First-principles data

Compound & Symmetry & System & Functional & Remark & Result \\
\hline
Mg$_5$Zn & P-6m2, hexagonal & (11-20) facet, film thickness 7.8 Å & HSE06 & - & electron work function 3.54 eV \\
Ta3TiC4 & I4/mmm & (100) surface, 6.6 Å film & r²SCAN & - & electron work function 3.34 eV \\
antiperovskite Sc$_3$InN & Pm-3m, cubic & - & SG4 & - & mean density of states in a window of roughly ±0.4 eV centred on E$_F$ 0.460 states/eV per atom \\
ferrous pyrophosphate & P2$_1$/c, monoclinic & - & HSE06 & - & formation energy -2.15 eV atom⁻¹ \\
Au$_{14}$AgAl & P4/mmm, tetragonal & neutral Al-on-Au antisite defect (Al$_{Au}$) (site 3 of 5), supercell of 32 atoms & vdW-DF2 & - & mean density of states in a window of roughly ±0.4 eV centred on E$_F$ 0.297 states/eV per atom \\
Ta$_3$TiC$_2$Sn$_2$ & P3m1, trigonal & (11-20) facet, film thickness 6.4 Å & PBEsol & - & electron work function 4.12 eV \\
BaSr5In2Ga2Sn4 & C2 & - & r²SCAN & - & average distance d$_{avg}$ from Ba to the 7 nearest atoms 3.540 Å; average distance d$_{avg}$ from Sr to the 7 nearest atoms 3.536 Å \\
Ta$_4$Ni$_5$Sn$_5$ & I-4, tetragonal & neutral Ar in an interstitial position (Ar$_{i}$), 28-atom supercell, referenced to the pure elements & PET-OMat-S (machine-learned potential) & - & formation energy E$_f$ 3.53 eV \\
TiSi$_2$C$_3$ & Cm, monoclinic & neutral C vacancy (V$_{C}$) (site 4 of 6), 48-atom supercell, referenced to the pure elements & PBEsol & - & formation energy E$_f$ 2.61 eV \\
Ga5AlP2As4 & P3m1 & neutral Ga vacancy (site 2 of 5), 36-atom cell, from the pure elements & r²SCAN & doubtful & formation energy E$_f$ 4.55 eV \\
Ru$_4$Rh & P-3m1, trigonal & - & r²SCAN & - & mean density of states in a window of roughly ±0.2 eV centred on E$_F$ 0.871 states/eV per atom \\
GdRuO4 & P21/c & (001) surface, 7.2 Å film & r²SCAN & not the ground state & maximum local spin moment 6.753 μB \\